Task: estimate the N12 result for tetragonal Ca2AsH (001) [P4/nmm, #129] (8.1 Å thick layer).
Answer: VBM depth below vacuum 2.72 eV

Q: What does GGA-PBEsol give for a neutral iodine antisite on the bromine site (I_Br) in a sheet of AcFBrI (36-atom host supercell) (remark: doubtful)?
A: The VBM depth below vacuum is 6.66 eV.